Crystal, System, Functional, Remark, Result
"C-substituted AlAs (F-43m, 1.56% C occupancy on the Al site, 3.4×10²⁰ cm⁻³)", "non-SOC calculation, ordered array of neutral impurities, host at its undoped r2SCAN lattice constants", r2SCAN, not checked against measurements, calculated mean in-gap impurity-band position ⟨E_IB⟩ − E_VBM (minority spin) 1.36 eV; calculated minimum energy E_min of the impurity-derived minority-spin gap states (vs. VBM) 1.05 eV; calculated E_top − E_VBM of the minority-spin in-gap impurity band 1.45 eV; electron filling of the in-gap impurity band (minority spin) 17 %; projection of the spin-down (minority) in-gap impurity band onto the C atom 23 %; combined contribution of the sites adjacent to the C dopant to the spin-minority defect band in the gap 39 %
α-Ga2O3:Ce (R-3c) with 1.56% of Ga replaced by Ce (6.5 × 10^20 cm^-3), "non-SOC calculation, ordered array of neutral impurities, host at its undoped r2SCAN lattice constants", r2SCAN, "not checked against measurements; dopant states pin the Fermi level, so the carrier count is an estimate", calculated mean in-gap impurity-band position ⟨E_IB⟩ − E_VBM (minority spin) 0.12 eV; calculated minimum energy E_min of the impurity-derived minority-spin gap states (vs. VBM) 0.09 eV; calculated E_top − E_VBM of the minority-spin in-gap impurity band 0.14 eV; electron filling of the in-gap impurity band (minority spin) 100 %; projection of the spin-down (minority) in-gap impurity band onto the Ce atom 7 %; combined contribution of the sites adjacent to the Ce dopant to the spin-minority defect band in the gap 44 %
C2/m β-Ga2O3 with 4.17% Te-for-Ga substitution (1.6×10²¹ dopants per cm³), "dopants: neutral and periodic, site neighbors: 6 O, lattice: undoped r2SCAN, site symmetry: m, SOC: off", LAK on r²SCAN geometries, "not checked against measurements; another form is close in energy, and other methods may prefer it", calculated mean in-gap impurity-band position ⟨E_IB⟩ − E_VBM (minority spin) 1.42 eV; calculated minimum energy E_min of the impurity-derived minority-spin gap states (vs. VBM) 1.16 eV; calculated E_top − E_VBM of the minority-spin in-gap impurity band 1.51 eV; electron filling of the in-gap impurity band (minority spin) 100 %; projection of the spin-down (minority) in-gap impurity band onto the Te atom 27 %; combined contribution of the sites adjacent to the Te dopant to the spin-minority defect band in the gap 60 %
MgZnO2 (Pmc21) with W on 6.25% of the Zn sites (1.3×10²¹ cm⁻³), "ordered alloy, periodic array of neutral dopants, at the undoped r2SCAN lattice, site symmetry 1, no spin-orbit coupling", LAK on r²SCAN geometries, "not checked against measurements; another form is close in energy, and other methods may prefer it", calculated mean in-gap impurity-band position ⟨E_IB⟩ − E_VBM (minority spin) 2.25 eV; calculated minimum energy E_min of the impurity-derived minority-spin gap states (vs. VBM) 2.01 eV; calculated E_top − E_VBM of the minority-spin in-gap impurity band 2.31 eV; electron filling of the in-gap impurity band (minority spin) 100 %; projection of the spin-down (minority) in-gap impurity band onto the W atom 23 %; combined contribution of the sites adjacent to the W dopant to the spin-minority defect band in the gap 16 %
HfS2 (P-3m1) with V on 2.08% of the Hf sites (3.1×10²⁰ cm⁻³), "bulk layered crystal, periodic array of neutral dopants, at the undoped r2SCAN+rVV10 lattice, no spin-orbit coupling", TASK on r²SCAN+rVV10 geometries, not checked against measurements, calculated mean in-gap impurity-band position ⟨E_IB⟩ − E_VBM (minority spin) 1.75 eV; calculated minimum energy E_min of the impurity-derived minority-spin gap states (vs. VBM) 1.70 eV; calculated E_top − E_VBM of the minority-spin in-gap impurity band 1.80 eV; electron filling of the in-gap impurity band (minority spin) 0.0 %; projection of the spin-down (minority) in-gap impurity band onto the V atom 78 %; combined contribution of the sites adjacent to the V dopant to the spin-minority defect band in the gap 8 %
MgZnO2 (Pmc21) with Nb on 12.5% of the Zn sites (2.6×10²¹ cm⁻³), "ordered alloy, periodic array of neutral dopants, at the undoped r2SCAN lattice, site symmetry m, no spin-orbit coupling", r2SCAN, "not checked against measurements; the host is distorted throughout the cell; another form is close in energy, and other methods may prefer it", calculated mean in-gap impurity-band position ⟨E_IB⟩ − E_VBM (minority spin) 2.70 eV; calculated minimum energy E_min of the impurity-derived minority-spin gap states (vs. VBM) 2.08 eV; calculated E_top − E_VBM of the minority-spin in-gap impurity band 2.90 eV; electron filling of the in-gap impurity band (minority spin) 100 %; projection of the spin-down (minority) in-gap impurity band onto the Nb atom 3 %; combined contribution of the sites adjacent to the Nb dopant to the spin-minority defect band in the gap 2 %